DFT results

Calculations on Os migration by the interstitial mechanism in HfB2 [P6/mmm] with r2SCAN (remark: not checked against measurements; may not be converged with the cell's size) yield a solution energy at the highest saddle point, relative to bulk Os of 13.88 eV.
With PBEsol on r2SCAN geometries, we obtain for rhenium hopping between interstitial positions in tungsten disilicide (WSi2) [I4/mmm, #139] (remark: not checked against measurements; may not be converged with the cell's size) a solution energy at the highest saddle point, relative to bulk Re of 9.56 eV.
Calculations on gallium hopping between interstitial positions in molybdenum disilicide (MoSi2) [I4/mmm, #139] with optB86b-vdW on r2SCAN geometries (remark: not checked against measurements; may not be converged with the cell's size) yield a solution energy at the highest saddle point, relative to bulk Ga of 5.70 eV.
With PBEsol on r2SCAN geometries, we obtain for manganese hopping between interstitial positions in titanium diboride (TiB2) [P6/mmm, #191] (remark: not checked against measurements; may not be converged with the cell's size) a solution energy at the highest saddle point, relative to bulk Mn of 8.62 eV.